Calculated properties

HfIr2Sc(110) surface in P4/mmm, film thickness 6.6 Å
functional: TM
remark: doubtful: it includes the strain energy of another functional's geometry
E_surf: 2.28 J/m²

Ga4IIn4Te7 in P1, middle pair
functional: MS0
remark: doubtful: it includes the strain energy of another functional's geometry
pair binding energy (negative = bound): 0.383 eV

O4PbSe(001) surface in P21/c, film thickness 7.0 Å
functional: hybrid DFT (HSE06)
E_surf: 0.21 J/m²

CdI4Pb in C2/m, Al_Cd defect, substitution level 1/6
functional: r2SCAN+D3(BJ)
substitution energy: 1.32 eV

Al5Ti(010) surface in C2/m, film thickness 12.8 Å
functional: DFT (PBEsol)
E_surf: 1.00 J/m²

As5Ga6In2Sb3 in P3m1, Sn_Sb defect (next to 1 Ga and 3 In), substitution level 1/9
functional: DFT (LDA)
calculated occupied-unoccupied gap: 0.000 eV

AsP5 in Cm, ultrathin sheet, 2-layer stack
functional: DFT (LDA)
electron band mass: 0.17 mₑ

CoFe2Pd3(110) surface in P4/mmm, film thickness 7.5 Å
functional: hybrid DFT (HSE06)
remark: doubtful: the cells may be in different spin or electronic states, so their differences needn't come from the stated change
E_vac − E_F: 4.38 eV

Ca3LaNi8 in R3m, neutral Ni vacancy (site 2 of 4), 36-atom cell
functional: HISS
density of states N(E) averaged over approximately E_F ± 0.4 eV: 0.393 states/eV per atom

O4SrTe(001) surface in Pbcn, film thickness 7.6 Å
functional: hybrid DFT (HSE06)
CBM depth below vacuum: 3.64 eV

Au3InSb2(001) surface in I4/mmm, film thickness 8.6 Å
functional: hybrid DFT (HSE06)
remark: doubtful: it includes the strain energy of another functional's geometry
E_surf: 0.19 J/m²

rutile (O2Ti), Ir_Ti defect, substitution level 1/8
functional: EV93
net μ_spin per cell: 0.987 μ_B
largest single-site spin moment (m_max): 0.607 μ_B

Au3Ca2Sn2 in C2/m, V_Ca^0 defect (next to 6 Au, 2 Ca and 6 Sn), 42-atom simulation cell
functional: DFT (r2SCAN)
mean radial displacement of the defect's first coordination shell (positive outward): -0.043 Å
maximum host-atom displacement Δr_max: 0.260 Å

L12 AuCu3 in Pm-3m, Hf_Cu defect, substitution level 1/24
functional: MS1
density of states N(E) averaged over approximately E_F ± 0.4 eV: 0.319 states/eV per atom

AgPdSr2 in P21/m, V_Ag^0 defect, 32-atom supercell, elemental reference states
functional: SevenNet-0 (machine-learned potential)
formation energy E_f: 0.45 eV

Pd6SnTe2 in Cm, Ga substituting for Sn, 1 in 4
functional: r2SCAN+SOC
remark: doubtful: it includes the strain energy of another functional's geometry
substitution energy: -0.02 eV

SnTe4Y5 in I4/m, Sn_i^0 defect, 30-atom supercell, elemental reference states
functional: DFT (r2SCAN)
formation energy E_f: 3.47 eV

Al3Pt2Rh, (110)-oriented film, ≈8-Å-thick layer
functional: DFT (r2SCAN)
E_vac − E_F: 4.95 eV

AuRu4Sc5(110) surface in P4/mmm, film thickness 4.5 Å
functional: r2SCAN-L
remark: doubtful
density of states N(E) averaged over approximately E_F ± 0.2 eV: 0.691 states/eV per atom

La2MgP2, (100)-oriented film, thickness ≈ 12 Å, indices referred to the ordered cell, Y substituted for the outermost La
functional: DFT (r2SCAN)
E_vac − E_F: 2.88 eV

Ta3NbO10 in P1
functional: DD-RSH-CAM
calculated widest DOS gap near the Fermi level E_F: 5.218 eV
calculated occupied-unoccupied gap: 5.218 eV

CdZn3Se4 in Amm2, Br substituting for Se (next to 2 Cd and 2 Zn), 1 in 16
functional: DFT (r2SCAN)
unit-cell edge length a: 4.099 Å
b-axis length: 8.261 Å
c-axis lattice parameter: 11.67 Å
mean distance between the dopant and its 4 nearest neighbours: 2.752 Å
per-atom volume change ΔV/V_0: 2.087 %

InCoF6 in R-3, neutral Co-on-In antisite, 32-atom cell
functional: DFT (r2SCAN)
remark: doubtful: the cells may differ in a second way, such as a distortion that only some of them made, so their differences needn't come from the stated change
density of states N(E) averaged over approximately E_F ± 0.4 eV: 0.213 states/eV per atom

body-centered cubic Sr(111) surface, film thickness 8.1 Å
functional: PBEsol+D3(BJ)
E_vac − E_F: 2.48 eV
expt.: Sr (Fm-3m): work function 2.76 eV

double perovskite Ba2MgO6U, Sr_Ba defect, substitution level 1/8
functional: DFT (r2SCAN)
unit-cell edge length a: 8.370 Å
mean distance between the dopant and its 12 nearest neighbours: 2.926 Å
per-atom volume change ΔV/V_0: -0.752 %

Sr3Ir2Ga4 in C2/m, (010) surface, 6.7 Å film
functional: DFT (r2SCAN)
density of states N(E) averaged over approximately E_F ± 0.2 eV: 0.476 states/eV per atom

As3Cu4GeSr2 in P-4m2, V_As^0 defect (5-fold site), 30-atom simulation cell
functional: r2SCAN+SOC
density of states N(E) averaged over approximately E_F ± 0.4 eV: 0.339 states/eV per atom

Ag2SiTe3 in Cmc21
functional: DFT (PBEsol)
cell volume per atom: 29.4 Å^3/atom

Al5Cu7Zr in C2, V_Cu^0 defect (site 1 of 3), 26-atom simulation cell
functional: DFT (r2SCAN)
density of states N(E) averaged over approximately E_F ± 0.4 eV: 0.315 states/eV per atom

CoFeGaRu in F-43m
functional: optPBE-vdW
density of states N(E) averaged over approximately E_F ± 0.4 eV: 0.824 states/eV per atom
spin polarization ratio near the Fermi energy: 18.54 %
shear modulus (VRH average): 76.88 GPa
Young's modulus E in the Hill approximation: 203.5 GPa
C11: 250.9 GPa
C12: 162.9 GPa

Mg2S4SeZn3(010) surface in Imm2, film thickness 7.8 Å
functional: HISS
calculated minimum direct energy gap: 3.897 eV

Fe13Ge3 in Pm-3m, Pd substituting for Fe (site 4 of 4), 7.69% Pd
functional: MS-PBEl
density of states N(E) averaged over approximately E_F ± 0.4 eV: 0.684 states/eV per atom
spin polarization ratio near the Fermi energy: -30.46 %
net μ_spin per cell: 28.98 μ_B
largest single-site spin moment (m_max): 2.748 μ_B